Relaxed structures from a DFT study of Cu on Zn's site next to Si on Zn's site in ZnO (P63mc)

They can include metastable forms and reference structures, such as a clean host or a free molecule. Learned potentials proposed many of the starting structures, and made any amorphous part.

A periodic cell (CuO150SiZn148, charge +1), relaxed in DD-r2SCAN (23.1% exact exchange):
300
Lattice="16.1289 0 0 -8.0644 13.968 0 0 0 15.5288" pbc="T T T"
Zn 3.218 1.853 0.004
Zn -3.243 7.408 0.008
Zn 0.011 7.441 0.003
Zn 9.681 7.467 0.002
Si -4.79 10.218 -0.001
Zn -1.567 10.285 0.023
Zn -6.536 12.987 0.016
Zn -3.191 13.032 0.014
Cu 7.633 10.18 0.259
O -4.8 10.236 1.658
O 0.006 1.859 1.957
O 3.233 1.859 1.97
O 6.446 1.857 1.959
O 9.672 1.869 1.962
O 12.898 1.872 1.96
O -1.614 4.663 1.958
O 1.612 4.653 1.963
O 4.839 4.654 1.965
O 8.066 4.666 1.956
O 11.291 4.661 1.961
O 3.221 7.449 1.959
O -3.23 7.463 1.957
O -0.006 7.454 1.969
O 6.452 7.456 1.964
O 9.697 7.459 1.96
O 1.6 10.247 1.961
O 4.827 10.246 1.961
O -1.617 10.253 1.971
O -6.426 13.036 1.962
O -3.226 13.018 1.961
O -0.005 13.041 1.963
O 3.219 13.043 1.961
O 6.445 13.053 1.969
O 8.117 10.291 2.125
Zn 1.615 0.944 2.588
Zn 4.842 0.936 2.592
Zn 8.066 0.939 2.586
Zn 11.288 0.937 2.578
Zn 14.509 0.944 2.579
Zn -0.001 3.722 2.578
Zn 3.227 3.727 2.586
Zn 6.454 3.727 2.577
Zn 9.675 3.729 2.581
Zn 12.903 3.726 2.584
Zn -1.606 6.51 2.592
Zn 1.615 6.515 2.582
Zn 4.838 6.522 2.576
Zn 8.06 6.525 2.577
Zn 11.292 6.503 2.598
Zn -3.175 9.289 2.595
Zn 0.012 9.308 2.599
Zn 3.221 9.312 2.576
Zn 6.453 9.326 2.577
Zn 9.663 9.29 2.577
Zn -4.837 12.138 2.587
Zn -1.595 12.118 2.612
Zn 1.616 12.11 2.583
Zn 4.836 12.109 2.575
Zn 8.055 12.156 2.61
O 11.288 0.937 4.549
O -0.002 3.725 4.549
O 6.454 3.723 4.547
O 4.839 6.518 4.548
O 8.073 6.527 4.546
O -3.238 9.324 4.529
O 3.219 9.313 4.548
O 9.721 9.318 4.531
O -4.831 12.08 4.524
O 4.838 12.11 4.548
O 1.621 0.928 4.554
O 4.837 0.92 4.557
O 8.061 0.931 4.555
O 14.516 0.941 4.55
O 3.226 3.722 4.555
O 9.679 3.732 4.551
O 12.902 3.733 4.553
O -1.62 6.527 4.556
O 1.607 6.518 4.551
O 11.297 6.524 4.557
O -0.011 9.312 4.561
O 6.453 9.313 4.555
O -1.617 12.104 4.568
O 1.605 12.107 4.552
O 8.073 12.13 4.58
Zn 8.075 10.249 5.135
Zn 0.002 1.862 5.172
Zn 3.228 1.865 5.181
Zn 6.45 1.865 5.176
Zn 9.676 1.867 5.169
Zn 12.901 1.867 5.168
Zn -1.612 4.657 5.175
Zn 1.612 4.655 5.171
Zn 4.84 4.657 5.166
Zn 8.063 4.661 5.167
Zn 11.29 4.656 5.18
Zn 0.002 7.447 5.181
Zn 3.226 7.449 5.162
Zn -3.226 7.452 5.187
Zn 6.451 7.451 5.165
Zn 9.682 7.452 5.174
Zn -4.832 10.244 5.221
Zn -1.613 10.244 5.191
Zn 1.612 10.245 5.173
Zn 4.837 10.245 5.161
Zn -6.44 13.041 5.185
Zn -3.228 13.035 5.189
Zn 0.003 13.042 5.184
Zn 3.224 13.041 5.162
Zn 6.444 13.047 5.173
O 0.004 1.86 7.143
O 6.447 1.861 7.146
O 9.675 1.866 7.139
O 12.903 1.866 7.139
O -1.612 4.659 7.146
O 1.611 4.654 7.141
O 4.838 4.652 7.136
O 8.064 4.658 7.138
O 3.222 7.447 7.132
O 6.455 7.447 7.137
O 9.684 7.452 7.14
O 1.606 10.244 7.142
O 4.837 10.244 7.133
O 8.075 10.242 7.116
O -6.438 13.034 7.149
O 3.22 13.04 7.133
O 6.453 13.04 7.142
O 3.226 1.857 7.15
O 11.291 4.664 7.15
O -3.227 7.456 7.153
O -0.005 7.45 7.151
O -4.83 10.246 7.173
O -1.62 10.242 7.156
O -3.23 13.032 7.154
O -0.007 13.036 7.153
Zn 4.837 6.517 7.744
Zn 3.225 9.31 7.745
Zn 6.456 9.317 7.736
Zn 4.835 12.109 7.744
Zn 8.064 12.103 7.746
Zn 1.611 0.93 7.77
Zn 4.839 0.932 7.771
Zn 8.065 0.936 7.76
Zn 11.29 0.933 7.753
Zn 14.515 0.934 7.759
Zn 0 3.722 7.761
Zn 3.226 3.725 7.758
Zn 6.451 3.727 7.757
Zn 9.675 3.727 7.758
Zn 12.903 3.724 7.762
Zn -1.614 6.516 7.771
Zn 1.615 6.516 7.757
Zn 8.067 6.519 7.756
Zn 11.288 6.521 7.777
Zn -3.219 9.307 7.793
Zn 0.002 9.311 7.768
Zn 9.668 9.31 7.762
Zn -4.838 12.112 7.793
Zn -1.614 12.106 7.778
Zn 1.615 12.107 7.757
O 1.61 0.921 9.744
O 4.838 0.925 9.746
O 8.062 0.934 9.732
O 11.289 0.934 9.725
O 14.516 0.931 9.729
O -0.001 3.719 9.734
O 3.224 3.718 9.73
O 6.451 3.726 9.73
O 9.675 3.728 9.73
O 12.903 3.725 9.734
O -1.618 6.518 9.747
O 1.611 6.514 9.729
O 4.832 6.513 9.714
O 8.075 6.52 9.728
O -0.005 9.312 9.743
O 3.218 9.306 9.715
O 6.454 9.314 9.711
O 9.677 9.307 9.732
O 1.612 12.105 9.729
O 4.835 12.111 9.713
O 8.068 12.102 9.722
O 11.289 6.526 9.754
O -3.221 9.307 9.766
O -4.84 12.107 9.765
O -1.618 12.104 9.756
Zn 6.452 1.868 10.348
Zn 9.679 1.864 10.342
Zn 12.903 1.858 10.345
Zn -1.611 4.648 10.35
Zn 1.613 4.652 10.346
Zn 4.835 4.657 10.343
Zn 8.062 4.658 10.345
Zn 11.289 4.651 10.345
Zn 0.005 7.445 10.347
Zn 3.227 7.448 10.341
Zn 6.446 7.446 10.315
Zn -4.848 10.236 10.334
Zn 1.619 10.243 10.344
Zn 4.832 10.246 10.313
Zn 8.06 10.243 10.338
Zn 0.008 13.042 10.343
Zn 3.228 13.039 10.34
Zn 6.449 13.032 10.337
Zn -0.004 1.858 10.353
Zn 3.22 1.862 10.351
Zn -3.224 7.44 10.371
Zn 9.67 7.454 10.369
Zn -1.604 10.244 10.365
Zn -6.468 13.033 10.367
Zn -3.226 13.041 10.369
O 0.001 1.848 12.328
O 3.217 1.852 12.326
O 6.445 1.86 12.324
O 9.677 1.867 12.315
O 12.906 1.859 12.317
O 1.61 4.65 12.319
O -1.612 4.654 12.325
O 4.833 4.65 12.315
O 8.064 4.663 12.32
O 11.291 4.66 12.32
O 0.001 7.446 12.322
O 3.225 7.448 12.313
O 6.447 7.432 12.28
O -4.837 10.235 12.32
O 1.606 10.244 12.317
O 8.083 10.227 12.311
O 4.821 10.252 12.276
O 0 13.041 12.317
O 3.221 13.042 12.311
O 6.451 13.025 12.305
O -3.226 7.463 12.366
O 9.676 7.478 12.355
O -1.624 10.237 12.359
O -6.447 13.009 12.354
O -3.242 13.022 12.364
Zn 1.607 0.917 12.943
Zn 4.834 0.941 12.934
Zn 8.068 0.939 12.929
Zn 11.29 0.932 12.932
Zn 14.512 0.911 12.937
Zn 0.001 3.713 12.934
Zn 3.223 3.721 12.932
Zn 6.449 3.73 12.93
Zn 9.674 3.726 12.93
Zn 12.902 3.717 12.932
Zn -1.6 6.508 12.934
Zn 1.621 6.512 12.931
Zn 4.84 6.518 12.93
Zn 8.05 6.526 12.927
Zn 11.277 6.51 12.936
Zn -3.235 9.319 12.893
Zn 0.014 9.302 12.931
Zn 3.232 9.313 12.927
Zn 6.438 9.308 12.869
Zn -4.848 12.083 12.891
Zn -1.596 12.115 12.929
Zn 1.619 12.107 12.929
Zn 4.834 12.102 12.924
Zn 9.667 9.336 12.96
Zn 8.037 12.074 12.975
O 6.314 9.24 14.787
O 1.638 0.869 14.919
O 4.819 0.887 14.913
O 8.054 0.938 14.902
O 11.28 0.941 14.904
O 14.512 0.924 14.907
O 0.001 3.71 14.908
O 3.222 3.703 14.905
O 6.451 3.723 14.904
O 9.67 3.736 14.902
O 12.904 3.732 14.904
O -1.63 6.548 14.913
O 1.607 6.51 14.905
O 4.831 6.496 14.901
O 11.289 6.526 14.91
O 8.088 6.555 14.905
O -0.04 9.307 14.909
O 3.187 9.306 14.897
O -1.615 12.108 14.905
O 1.599 12.104 14.902
O 4.814 12.11 14.894
O 8.05 12.108 14.903
O 10.091 9.367 14.953
O -3.396 9.472 15.02
O -4.808 11.787 15.006
Zn 0.006 1.836 15.512
Zn 6.441 1.863 15.518
Zn 9.671 1.873 15.519
Zn 12.904 1.86 15.516
Zn 1.615 4.647 15.522
Zn 4.831 4.646 15.523
Zn 11.287 4.647 15.52
Zn -1.608 4.652 15.516
Zn 8.06 4.674 15.514
Zn 3.231 7.446 15.514
Zn 6.441 7.455 15.518
Zn 1.6 10.244 15.52
Zn 4.812 10.245 15.509
Zn 3.217 13.045 15.518
Zn 6.447 13.008 15.518
Zn 0.013 13.056 15.524

A periodic cell (CuO150SiZn148, charge +2, net moment 1 μB), relaxed in r2SCAN:
300
Lattice="16.1778 0 0 -8.0889 14.0103 0 0 0 15.6339" pbc="T T T"
Zn 3.243 1.877 0.01
Zn 4.848 4.653 0
Zn -3.253 7.431 0.012
Zn 6.458 7.404 0.021
Zn 0.007 7.465 0.006
Zn 3.23 7.457 -0.002
Zn 9.718 7.473 -0.001
Si -4.833 10.259 0.001
Zn -1.581 10.312 0.024
Zn 4.798 10.263 0.004
Cu 7.739 10.455 0.011
Zn -6.459 13.087 0.036
Zn -3.175 13.082 0.019
Zn 6.442 13.119 0.009
O -4.852 10.273 1.669
O 8.055 10.31 1.894
O 0.007 1.861 1.968
O 3.238 1.857 1.981
O 6.467 1.86 1.966
O 9.706 1.871 1.967
O 12.941 1.877 1.969
O -1.622 4.678 1.965
O 1.616 4.667 1.973
O 4.852 4.665 1.975
O 8.09 4.676 1.965
O 11.32 4.684 1.968
O -3.251 7.489 1.965
O -0.01 7.477 1.978
O 3.231 7.471 1.974
O 6.471 7.47 1.986
O 9.706 7.497 1.96
O -1.636 10.282 1.977
O 1.604 10.274 1.97
O 4.841 10.276 1.974
O -6.455 13.058 1.984
O -3.237 13.057 1.97
O -0.002 13.075 1.969
O 3.235 13.077 1.968
O 6.466 13.087 1.977
Zn 9.632 9.346 2.547
Zn 1.617 0.945 2.621
Zn 4.859 0.94 2.616
Zn 8.094 0.938 2.603
Zn 11.325 0.937 2.6
Zn 14.554 0.951 2.612
Zn -0.005 3.736 2.6
Zn 3.233 3.735 2.609
Zn 6.474 3.733 2.6
Zn 9.706 3.735 2.602
Zn 12.938 3.742 2.603
Zn -1.618 6.533 2.61
Zn 1.614 6.534 2.607
Zn 4.843 6.53 2.612
Zn 8.086 6.53 2.611
Zn 11.312 6.534 2.616
Zn -3.2 9.319 2.617
Zn 0.004 9.337 2.619
Zn 3.22 9.336 2.61
Zn 6.442 9.333 2.607
Zn 1.622 12.144 2.606
Zn 4.845 12.146 2.611
Zn -4.843 12.18 2.624
Zn -1.597 12.153 2.632
Zn 8.07 12.17 2.622
O 9.709 9.37 4.499
O 1.619 0.922 4.589
O 4.85 0.921 4.585
O 8.086 0.932 4.578
O 11.325 0.935 4.576
O 14.562 0.934 4.584
O -0.005 3.735 4.576
O 3.234 3.731 4.583
O 6.473 3.735 4.576
O 9.706 3.743 4.576
O 12.937 3.745 4.578
O -1.63 6.549 4.58
O 1.611 6.54 4.581
O 4.853 6.54 4.585
O 8.094 6.551 4.58
O 11.317 6.555 4.58
O -0.015 9.344 4.587
O 3.232 9.342 4.583
O 6.48 9.346 4.571
O -3.265 9.355 4.556
O -4.854 12.117 4.562
O -1.624 12.14 4.593
O 1.615 12.141 4.58
O 4.858 12.141 4.583
O 8.092 12.14 4.579
Zn 0 1.87 5.217
Zn 3.236 1.868 5.22
Zn 6.471 1.869 5.211
Zn 9.707 1.871 5.203
Zn 12.939 1.874 5.207
Zn -1.62 4.673 5.21
Zn 1.615 4.669 5.208
Zn 4.854 4.668 5.209
Zn 8.088 4.674 5.209
Zn 11.32 4.677 5.213
Zn -3.241 7.475 5.221
Zn -0.003 7.471 5.217
Zn 3.231 7.471 5.212
Zn 6.467 7.474 5.215
Zn 9.702 7.496 5.202
Zn -4.872 10.268 5.246
Zn -1.627 10.274 5.226
Zn 1.613 10.275 5.216
Zn 4.851 10.274 5.215
Zn 8.087 10.277 5.222
Zn -6.472 13.073 5.227
Zn -3.238 13.073 5.23
Zn 0.003 13.08 5.219
Zn 3.235 13.078 5.209
Zn 6.467 13.081 5.222
O 0.002 1.865 7.193
O 3.235 1.861 7.195
O 6.468 1.866 7.187
O 9.707 1.87 7.181
O 12.944 1.87 7.185
O -1.619 4.675 7.186
O 1.616 4.669 7.184
O 4.854 4.669 7.185
O 8.089 4.677 7.185
O 11.323 4.682 7.189
O -3.241 7.481 7.193
O -0.006 7.474 7.193
O 3.234 7.473 7.188
O 6.474 7.479 7.191
O 9.706 7.49 7.177
O -4.862 10.272 7.208
O -1.629 10.273 7.197
O 1.614 10.272 7.192
O 4.858 10.272 7.191
O 8.093 10.275 7.191
O -6.47 13.067 7.198
O -3.242 13.069 7.2
O -0.004 13.073 7.195
O 3.239 13.074 7.186
O 6.478 13.072 7.198
Zn 1.616 0.932 7.824
Zn 4.856 0.935 7.823
Zn 8.091 0.937 7.811
Zn 11.324 0.935 7.808
Zn 14.558 0.935 7.817
Zn -0.002 3.737 7.813
Zn 3.235 3.737 7.81
Zn 6.472 3.737 7.81
Zn 9.705 3.736 7.808
Zn 12.94 3.738 7.809
Zn -1.622 6.538 7.82
Zn 1.616 6.536 7.81
Zn 4.853 6.537 7.809
Zn 8.092 6.541 7.814
Zn 11.317 6.545 7.822
Zn -3.236 9.338 7.838
Zn -0.001 9.34 7.82
Zn 3.236 9.339 7.815
Zn 6.471 9.342 7.83
Zn 9.695 9.338 7.846
Zn -4.855 12.146 7.842
Zn -1.617 12.142 7.83
Zn 1.621 12.143 7.813
Zn 4.853 12.141 7.819
Zn 8.088 12.14 7.84
O 1.618 0.925 9.807
O 4.856 0.929 9.805
O 8.09 0.935 9.791
O 11.326 0.932 9.787
O 14.562 0.93 9.798
O -0.001 3.734 9.793
O 3.235 3.734 9.789
O 6.473 3.736 9.79
O 9.707 3.737 9.788
O 12.943 3.738 9.789
O -1.624 6.54 9.803
O 1.616 6.537 9.79
O 4.854 6.536 9.789
O 8.096 6.542 9.798
O 11.32 6.549 9.808
O -3.234 9.338 9.82
O -0.004 9.342 9.803
O 3.239 9.339 9.796
O 6.478 9.342 9.814
O 9.697 9.341 9.825
O -4.853 12.145 9.826
O -1.62 12.14 9.815
O 1.622 12.141 9.793
O 4.859 12.138 9.801
O 8.095 12.134 9.827
Zn -0.001 1.871 10.417
Zn 3.237 1.872 10.415
Zn 6.477 1.872 10.416
Zn 9.711 1.868 10.41
Zn 12.941 1.869 10.41
Zn -1.617 4.666 10.415
Zn 1.618 4.669 10.413
Zn 4.853 4.668 10.411
Zn 8.089 4.667 10.412
Zn 11.324 4.666 10.407
Zn -3.235 7.464 10.433
Zn 0.004 7.468 10.414
Zn 3.235 7.467 10.412
Zn 6.468 7.463 10.414
Zn 9.701 7.468 10.442
Zn -4.856 10.271 10.406
Zn -1.61 10.274 10.432
Zn 1.622 10.274 10.414
Zn 4.85 10.272 10.425
Zn -6.474 13.082 10.44
Zn -3.228 13.083 10.433
Zn 0.011 13.082 10.411
Zn 3.238 13.078 10.414
Zn 6.467 13.079 10.425
Zn 8.081 10.272 10.459
O 0.007 1.862 12.402
O 3.238 1.864 12.399
O 6.473 1.864 12.4
O 9.713 1.866 12.391
O 12.944 1.869 12.392
O -1.618 4.672 12.399
O 1.618 4.666 12.394
O 4.855 4.662 12.392
O 8.092 4.67 12.396
O 11.325 4.672 12.391
O -3.238 7.488 12.438
O 0 7.47 12.397
O 3.235 7.467 12.394
O 6.469 7.459 12.4
O 9.705 7.494 12.439
O -4.852 10.272 12.406
O -1.629 10.269 12.435
O 1.615 10.273 12.398
O 4.861 10.265 12.414
O -6.454 13.063 12.449
O -3.241 13.067 12.439
O 0.01 13.078 12.394
O 3.244 13.074 12.397
O 6.481 13.072 12.415
O 8.096 10.266 12.469
Zn 1.623 0.949 13.024
Zn 4.857 0.948 13.019
Zn 8.098 0.939 13.016
Zn 11.328 0.933 13.019
Zn 14.557 0.943 13.017
Zn 0.002 3.736 13.018
Zn 3.235 3.738 13.016
Zn 6.473 3.736 13.017
Zn 9.709 3.73 13.014
Zn 12.941 3.733 13.016
Zn -1.606 6.531 13.017
Zn 1.62 6.531 13.018
Zn 4.844 6.525 13.019
Zn 8.082 6.527 13.02
Zn 11.32 6.521 13.016
Zn -3.24 9.345 12.979
Zn 0.012 9.33 13.017
Zn 3.229 9.331 13.015
Zn 6.456 9.309 13.022
Zn 9.718 9.348 13.033
Zn -4.842 12.128 12.978
Zn 1.628 12.142 13.017
Zn 4.852 12.139 13.023
Zn -1.591 12.152 13.012
Zn 8.085 12.152 13.033
O 1.649 0.896 15.01
O 4.836 0.894 15.006
O 8.086 0.934 14.997
O 11.33 0.932 15
O 14.567 0.95 14.998
O 0.001 3.734 15
O 3.232 3.724 14.998
O 6.473 3.734 15
O 9.708 3.74 14.994
O 12.943 3.751 14.996
O 1.608 6.534 14.999
O 4.842 6.518 14.999
O -1.639 6.574 15.004
O 8.116 6.566 15.005
O 11.323 6.552 14.998
O -0.045 9.336 15.004
O 3.206 9.326 14.997
O 6.432 9.268 15.028
O -1.614 12.139 14.997
O 1.62 12.133 14.999
O 4.868 12.128 15.006
O 8.126 12.19 15.039
O 10.046 9.438 15.073
O -3.444 9.501 15.115
O -4.835 11.839 15.106
Zn 0.015 1.867 15.626
Zn 6.471 1.866 15.624
Zn 9.71 1.869 15.624
Zn 12.94 1.882 15.626
Zn -1.614 4.675 15.622
Zn 1.619 4.667 15.631
Zn 8.094 4.669 15.623
Zn 11.321 4.663 15.626
Zn 1.599 10.268 15.628
Zn 0.024 13.088 15.628
Zn 3.239 13.075 15.626

A periodic cell (CuO150SiZn148, charge +1), relaxed in r2SCAN:
300
Lattice="16.1778 0 0 -8.0889 14.0103 0 0 0 15.6339" pbc="T T T"
Zn 3.222 1.856 0.005
Zn -3.249 7.427 0.012
Zn 0.011 7.462 0.006
Zn 9.718 7.478 0.006
Si -4.82 10.249 0.003
Zn -1.576 10.314 0.024
Zn -6.552 13.02 0.019
Zn -3.2 13.075 0.017
Cu 7.703 10.285 0.221
O -4.824 10.267 1.672
O 0.006 1.863 1.968
O 3.241 1.864 1.978
O 6.465 1.865 1.966
O 9.702 1.875 1.969
O 12.939 1.875 1.967
O -1.618 4.676 1.966
O 1.619 4.669 1.973
O 4.856 4.676 1.971
O 8.09 4.684 1.964
O 11.325 4.676 1.968
O -3.241 7.485 1.967
O -0.004 7.476 1.978
O 3.236 7.475 1.968
O 6.481 7.496 1.965
O 9.724 7.488 1.97
O -1.622 10.283 1.979
O 1.611 10.277 1.968
O 4.857 10.277 1.963
O -6.453 13.068 1.972
O -3.238 13.058 1.971
O -0.004 13.08 1.97
O 3.231 13.081 1.969
O 6.47 13.087 1.978
O 8.139 10.323 2.081
Zn 1.621 0.945 2.609
Zn 4.857 0.94 2.612
Zn 8.09 0.942 2.603
Zn 11.322 0.94 2.597
Zn 14.554 0.948 2.603
Zn 0 3.734 2.599
Zn 3.239 3.74 2.603
Zn 6.474 3.739 2.595
Zn 9.703 3.741 2.6
Zn 12.943 3.737 2.602
Zn -1.609 6.53 2.612
Zn 1.623 6.536 2.602
Zn 4.86 6.547 2.595
Zn 8.086 6.544 2.6
Zn 11.326 6.523 2.619
Zn -3.183 9.316 2.618
Zn 0.015 9.337 2.617
Zn 3.236 9.343 2.597
Zn 9.699 9.323 2.603
Zn 6.468 9.355 2.622
Zn 1.62 12.147 2.603
Zn 4.849 12.148 2.599
Zn -4.85 12.179 2.613
Zn -1.6 12.155 2.631
Zn 8.079 12.198 2.651
O 1.625 0.928 4.582
O 4.851 0.923 4.583
O 8.085 0.934 4.579
O 11.323 0.939 4.574
O 14.561 0.94 4.579
O -0.001 3.736 4.576
O 3.237 3.734 4.579
O 6.474 3.736 4.572
O 9.708 3.744 4.576
O 12.942 3.744 4.578
O -1.623 6.547 4.582
O 1.616 6.539 4.578
O 4.859 6.543 4.572
O 11.329 6.546 4.584
O 8.097 6.55 4.573
O -0.009 9.342 4.586
O 3.236 9.344 4.573
O 6.481 9.347 4.589
O -3.25 9.352 4.558
O 9.741 9.352 4.556
O -4.849 12.118 4.555
O -1.623 12.14 4.593
O 1.612 12.143 4.578
O 4.855 12.145 4.576
O 8.097 12.16 4.615
Zn 0.003 1.868 5.212
Zn 3.238 1.872 5.218
Zn 6.469 1.871 5.211
Zn 9.705 1.873 5.203
Zn 12.941 1.873 5.206
Zn -1.616 4.671 5.211
Zn 1.618 4.669 5.207
Zn 4.856 4.673 5.202
Zn 8.088 4.676 5.204
Zn 11.325 4.671 5.216
Zn -3.235 7.474 5.225
Zn 0.003 7.47 5.217
Zn 3.238 7.473 5.2
Zn 6.473 7.473 5.212
Zn 9.711 7.476 5.214
Zn -1.617 10.275 5.227
Zn 1.619 10.276 5.209
Zn 4.852 10.279 5.209
Zn 8.103 10.281 5.204
Zn -6.458 13.082 5.231
Zn -3.237 13.075 5.228
Zn 0.003 13.082 5.219
Zn 3.234 13.081 5.201
Zn 6.462 13.087 5.221
Zn -4.847 10.275 5.26
O 0.004 1.864 7.189
O 3.235 1.862 7.194
O 6.466 1.867 7.188
O 9.704 1.871 7.181
O 12.943 1.87 7.184
O -1.617 4.673 7.189
O 1.617 4.668 7.184
O 4.853 4.668 7.179
O 8.088 4.674 7.182
O 11.325 4.678 7.193
O -3.237 7.479 7.197
O -0.004 7.473 7.193
O 3.234 7.471 7.177
O 6.475 7.473 7.188
O 9.712 7.477 7.186
O -4.848 10.276 7.219
O -1.625 10.273 7.199
O 1.613 10.274 7.185
O 4.854 10.275 7.185
O 8.099 10.274 7.182
O -6.46 13.072 7.201
O -3.241 13.07 7.199
O -0.007 13.075 7.195
O 3.232 13.078 7.179
O 6.474 13.077 7.195
Zn 1.617 0.933 7.829
Zn 4.853 0.935 7.825
Zn 8.089 0.938 7.812
Zn 11.323 0.936 7.807
Zn 14.559 0.937 7.818
Zn 0.001 3.734 7.814
Zn 3.236 3.736 7.811
Zn 6.471 3.738 7.81
Zn 9.705 3.737 7.81
Zn 12.943 3.736 7.814
Zn -1.618 6.536 7.824
Zn 1.62 6.536 7.809
Zn 4.851 6.536 7.802
Zn 8.093 6.538 7.815
Zn 11.323 6.54 7.831
Zn -3.229 9.336 7.847
Zn 0.002 9.34 7.821
Zn 3.234 9.338 7.804
Zn 6.474 9.344 7.808
Zn 9.702 9.336 7.829
Zn -1.618 12.143 7.832
Zn 1.619 12.143 7.811
Zn 4.849 12.146 7.808
Zn 8.089 12.142 7.818
Zn -4.853 12.148 7.853
O 1.615 0.921 9.811
O 4.852 0.927 9.807
O 8.086 0.937 9.791
O 11.322 0.936 9.786
O 14.56 0.931 9.796
O -0.001 3.73 9.794
O 3.234 3.729 9.791
O 6.47 3.737 9.79
O 9.704 3.738 9.79
O 12.942 3.735 9.793
O -1.623 6.537 9.806
O 1.616 6.533 9.789
O 4.848 6.532 9.78
O 8.099 6.539 9.795
O 11.323 6.545 9.815
O -3.232 9.335 9.827
O -0.005 9.34 9.803
O 3.228 9.335 9.782
O 6.473 9.341 9.79
O 9.706 9.334 9.805
O -4.857 12.144 9.833
O -1.624 12.14 9.817
O 1.616 12.141 9.79
O 4.851 12.146 9.785
O 8.091 12.137 9.801
Zn -0.004 1.865 10.424
Zn 3.231 1.867 10.422
Zn 6.472 1.872 10.417
Zn 9.707 1.869 10.412
Zn 12.94 1.864 10.416
Zn -1.616 4.662 10.419
Zn 1.618 4.666 10.415
Zn 4.849 4.668 10.414
Zn 8.087 4.669 10.416
Zn 11.323 4.663 10.414
Zn -3.233 7.462 10.441
Zn 0.005 7.467 10.416
Zn 3.235 7.469 10.411
Zn 6.466 7.464 10.394
Zn 9.702 7.472 10.444
Zn -4.86 10.267 10.411
Zn -1.61 10.274 10.436
Zn 1.621 10.275 10.414
Zn 4.844 10.277 10.394
Zn 8.086 10.271 10.421
Zn -3.235 13.081 10.441
Zn 0.007 13.082 10.412
Zn 3.235 13.08 10.412
Zn 6.467 13.073 10.418
Zn -6.486 13.073 10.45
O 0.001 1.855 12.407
O 3.225 1.856 12.405
O 6.464 1.865 12.401
O 9.705 1.871 12.393
O 12.943 1.863 12.396
O -1.617 4.667 12.402
O 1.614 4.663 12.396
O 4.847 4.662 12.394
O 8.088 4.675 12.399
O 11.325 4.67 12.397
O -3.236 7.483 12.444
O 0.001 7.468 12.399
O 3.233 7.469 12.392
O 6.466 7.454 12.372
O 9.707 7.496 12.438
O -4.854 10.265 12.408
O -1.629 10.268 12.438
O 1.609 10.275 12.396
O 4.837 10.279 12.37
O 8.106 10.254 12.408
O -3.253 13.063 12.444
O -0.001 13.08 12.395
O 3.23 13.08 12.391
O 6.474 13.062 12.399
O -6.476 13.045 12.451
Zn 1.611 0.924 13.032
Zn 4.849 0.944 13.022
Zn 8.091 0.941 13.018
Zn 11.322 0.935 13.021
Zn 14.555 0.92 13.023
Zn 0.001 3.726 13.022
Zn 3.231 3.731 13.02
Zn 6.468 3.739 13.018
Zn 9.704 3.735 13.018
Zn 12.942 3.727 13.02
Zn -1.604 6.526 13.021
Zn 1.622 6.529 13.018
Zn 4.848 6.532 13.015
Zn 8.077 6.539 13.016
Zn 11.316 6.523 13.022
Zn -3.243 9.344 12.983
Zn 0.012 9.329 13.019
Zn 3.233 9.337 13.012
Zn 6.454 9.33 12.957
Zn 9.702 9.355 13.049
Zn -4.86 12.121 12.984
Zn 1.621 12.144 13.017
Zn 4.844 12.14 13.014
Zn -1.601 12.152 13.017
Zn 8.059 12.108 13.062
O 6.389 9.303 14.909
O 1.634 0.857 15.018
O 4.83 0.892 15.008
O 8.077 0.94 14.998
O 11.316 0.942 15
O 14.562 0.922 15.003
O 0.002 3.72 15.004
O 3.232 3.714 15.002
O 6.47 3.738 15
O 9.7 3.749 14.998
O 12.945 3.741 14.999
O 1.612 6.529 15
O 4.851 6.528 14.997
O 11.325 6.545 15.004
O -1.634 6.567 15.007
O 8.112 6.581 15.002
O -0.041 9.334 15.005
O 3.203 9.332 14.993
O -1.624 12.142 15
O 1.604 12.139 14.998
O 4.834 12.144 14.994
O 8.063 12.081 15.029
O 10.077 9.412 15.071
O -3.424 9.497 15.117
O -4.839 11.828 15.108
Zn 0.007 1.846 15.624
Zn 6.459 1.87 15.624
Zn 9.699 1.878 15.625
Zn 12.944 1.866 15.623
Zn -1.612 4.666 15.623
Zn 1.619 4.661 15.63
Zn 4.845 4.662 15.628
Zn 8.085 4.687 15.62
Zn 11.323 4.658 15.626
Zn 3.234 7.465 15.624
Zn 6.46 7.472 15.621
Zn 1.602 10.273 15.625
Zn 4.815 10.276 15.613
Zn 0.01 13.093 15.629
Zn 3.223 13.084 15.625
Zn 6.454 13.064 15.631
